Computed values

Q: What does r²SCAN give for CaAgNa2F6 [No. 1]?
A: The average electron effective mass is 15.00 m0.

Task: estimate the r2SCAN+rVV10 result for PbSe [P63mc].
Answer: average electron effective mass 0.19 m0
Experiment gives PbSe (Fm-3m) an electron mass of 0.07 m_e (300 K).

Q: What does r2SCAN+rVV10 give for RaTl2Po2 [R-3m]?
A: The average electron effective mass is 0.33 m0.

Q: What does r2SCAN+rVV10 give for C28H22N8O6 [No. 2]?
A: The average electron effective mass is 14.00 m0.

Task: estimate the r²SCAN result for Cd2(BO3)(OH)·H2O [No. 1].
Answer: average electron effective mass 0.42 m0

Q: What does r2SCAN+rVV10 give for AlGaSeS [No. 156]?
A: The average electron effective mass is 0.56 m0.

Q: What does r²SCAN give for Cm5Ru2O12 [No. 12]?
A: The average electron effective mass is 4.80 m0.

Task: estimate the r²SCAN result for K2Ca2Si2O7 [P-31m].
Answer: average electron effective mass 0.45 m0

Task: estimate the r²SCAN result for LiMg6ScO8 [P4/mmm].
Answer: average electron effective mass 0.94 m0

Q: What does r2SCAN+rVV10 give for La3CrSe6 [Pnnm]?
A: The average electron effective mass is 0.53 m0.

Task: estimate the r2SCAN+U result for V2O3F3 [No. 1].
Answer: average electron effective mass 5.20 m0

Task: estimate the r2SCAN+U result for HfCoSr2O6 [No. 225].
Answer: average electron effective mass 3.40 m0

Q: What does r²SCAN give for bismuth oxysulfide [No. 139]?
A: The average electron effective mass is 0.22 m0.

Q: What does r²SCAN give for V2CoAg2S6 [No. 12]?
A: The average electron effective mass is 7.30 m0.

Q: What does r2SCAN+rVV10 give for CuCs2Cl7 [No. 139]?
A: The average electron effective mass is 0.66 m0.

Task: estimate the r²SCAN result for scheelite-type strontium chromate.
Answer: average electron effective mass 2.80 m0

Q: What does r²SCAN give for Ho2Si2O7 [No. 2]?
A: The average electron effective mass is 0.55 m0.

Task: estimate the r²SCAN result for NH4ZnBP2O8 [P-1].
Answer: average electron effective mass 0.58 m0

Q: What does r2SCAN+rVV10 give for lanthanum sulfide [No. 62]?
A: The average electron effective mass is 0.62 m0.

Task: estimate the r2SCAN+rVV10 result for Pa2CaSe6 [No. 12].
Answer: average electron effective mass 13.00 m0

Task: estimate the r2SCAN+rVV10 result for C6H4BrNO2 [No. 14].
Answer: average electron effective mass 9.00 m0

Q: What does r²SCAN give for YBa2TlO5 [No. 36]?
A: The average electron effective mass is 0.41 m0.

Q: What does r2SCAN+rVV10 give for Ca3Cs4Cl10 [No. 139]?
A: The average electron effective mass is 0.58 m0.

Q: What does r²SCAN give for Hf2NaN3 [No. 63]?
A: The average electron effective mass is 0.32 m0.